Simulation summary

Cu<sub>4</sub>ScY<sub>5</sub> in P4/mmm / PET-OMat-S (machine-learned potential) / bulk modulus K: 59 GPa
BaMgO<sub>5</sub>Y<sub>2</sub> in Immm / DFT (PBEsol) / bulk modulus K: 137 GPa